Calculated properties

* orthorhombic yttrium scandate [#62], -1% uniaxial strain along [001]: hybrid DFT (HSE06) onset of strong absorption (10 per μm) 6.668 eV, reflectance at 589 nm 11.22 %, refractive index at 589 nm 2.007, extinction coefficient at 589 nm 0.000, refractive index at 193 nm 2.671, extinction coefficient at 193 nm 0.017